Computed values

When TiNi2 in P6_3/mmc, No. 194 is calculated with DFT (PBEsol), the average volume per atom is 12.1 Å^3/atom.